compound	symmetry	method	DOS near E_F (about ±0.4 eV) [states/eV per atom]
Mo5Hf5Ge6	P321, #150	SG4	0.680